{"formula": "In2GaSb3", "sg": "P3m1", "xc": "PBEsol", "bulk modulus [GPa]": 46}